one-shot HSE06 on r2SCAN+rVV10 orbitals and geometries run on vacuum-separated HfO₂ (110) slab containing 8 cation planes and constructed from the non-centrosymmetric orthorhombic structure (space group Pca2_1), P ∥ c, 3 NH₃(ads) per face, 36 Å² cell (remark: not checked against measurements) finished: surface energy (mean of both faces, relative to the crystal and free NH3 at 0 K) = 0.3 J/m^2, energy with respect to the bulk monoclinic (P21/c) phase and isolated NH₃ at 0 K = 166.0 meV per cation, parent-crystal ΔE vs. bulk monoclinic (P21/c) = 71.9 meV per cation, [E(slab + n NH₃) − E(bare slab) − n E(NH₃)]/n = -1.018 eV
ωB97M-V//ωB97X-D3(BJ) run on gaseous NHiPr, name: isopropylaminyl radical (remark: not checked against measurements) finished: adiabatic ionization energy (AIE) including structural rearrangement of the cation = 4.77 eV, VEA = 0.54 eV, vertical detachment energy (VDE) of the anion = 0.74 eV
LAK on r2SCAN geometries run on amorphous 5:1:6 indium-gallium-zinc oxide, Zn atom (bonded to 3 O; to 4 O without the defect; 3.19 Å from the defect) at an O vacancy (charge +2; the missing O was bonded to 1 In, 1 Ga and 1 Zn; nearest metals Zn at 2.4 Å, Ga at 2.7 Å, In at 2.8 Å, Zn at 3.2 Å and Zn at 3.3 Å) (remark: such values missed their lab check; a learned potential made the glass) finished: ⁶⁷Zn quadrupolar coupling constant C_Q = 57.4 MHz
r²SCAN run on Al [No. 225], free-standing (100) nanofilm (thickness 0.4 nm), d = 2 ML, current parallel to [001], T = 300 K (remark: not checked against measurements) finished: ballistic conductance per unit width at E − EF = -0.2 eV = 9.08 G₀/nm, ballistic conductance per unit width at E − EF = -0.1 eV = 9.10 G₀/nm, ballistic conductance per unit width at E − EF = +0.1 eV = 9.12 G₀/nm, ballistic conductance per unit width at E − EF = +0.2 eV = 9.14 G₀/nm
HISS run on an O vacancy with added F near the interface of amorphous HfO2 on amorphous In3GaZn2O8, 0.0 Å into the amorphous HfO2 from interface 2 (remark: one site in one model; shallow levels aren't counted) finished: thermodynamically stable charge state for all Fermi levels in the gap of amorphous In₃GaZn₂O₈ = 1 e
LDA run on B1-phase Al₀.₆₇Sc₀.₃₃N with Y occupying 2.08% of cation sites, zero stress, one Al₃₁Sc₁₆YN₄₈ special quasirandom structure (SQS) (remark: not checked against measurements) finished: a-axis length = 4.198 angstrom
r²SCAN run on WO3 [P21/c], In on W's site (remark: this charge state isn't settled) finished: Bader charge on In for defect charge state q = +1 = 2.08 e, Bader charge on In for defect charge state q = 0 = 2.10 e, Bader charge on In for defect charge state q = -3 = 2.11 e
r2SCAN+rVV10 run on ScF3(100) at its fivefold site, top Sc atom (originally bonded to 5 F) carrying 1 Cl (the surface has 1 F fewer), 1.62 nm² cell finished: Bader net atomic charge (NAC) of Sc = 2.26 e, Sc atom outward displacement = 0.00 angstrom, minimum Sc-surface bond length = 1.98 angstrom, residual coordination number of the Sc atom to the surface = 5
ωB97M-V/C-PCM//B3LYP-D4 with no outer waters run on aqueous-phase association [SbF(OH)₂(H₂O)] + HF ⇌ [SbF₂(OH)(H₂O)₂] (remark: not checked against measurements, and ωB97M-V/SMD's mean absolute error on binding constants is 8.1 log units) finished: log Keq at 25 °C = 5.0
HSE06 on r2SCAN geometries run on amorphous In-Ga-Zn oxide (In:Ga:Zn = 5:1:3), O atom (bonded to 3 In and 1 Ga at 1.85 to 2.40 Å), defect-free, quenched sample 1 (remark: such values missed their lab check; a learned potential made the glass) finished: electric quadrupole coupling constant C_Q of the O-17 nucleus = 2.68 MHz
r²SCAN run on SnO₂ (tetragonal, P42/mnm) with 4.17% As occupancy of the Sn site (1.1×10²¹ cm⁻³), regularly spaced neutral dopants, constrained to the pristine r2SCAN cell, no SO coupling (remark: not checked against measurements) finished: height of the Fermi level above the conduction band bottom for rigid-band doping of the pure crystal to the same free-electron density = 1.293 eV, g(EF) of the undoped host in the rigid-band model at equal electron concentration = 1.8e+21 per eV per cm³
r²SCAN run on amorphous In-Ga-Zn oxide (In:Ga:Zn = 1:1:2), H atom (of a hydroxyl; nearest O at 0.995 and 1.81 Å; its O has Ga at 1.93 Å (which has 4 O), Zn at 2.06 Å (4 O), Zn at 2.23 Å (5 O)) at an O vacancy holding two H (charge +2; as one H on metal and a hydroxyl; the missing O was bonded to 1 In, 1 Ga and 2 Zn; nearest metals In at 2.0 Å, Zn at 2.2 Å, Zn at 2.4 Å, Ga at 2.6 Å and Zn at 3.5 Å) (remark: such values missed their lab check, which had only other elements; a learned potential made the glass; includes a lasting rearrangement of the glass) finished: NQCC C_Q for ²H = 0.208 MHz, asymmetry parameter of the nuclear quadrupole interaction = 0.04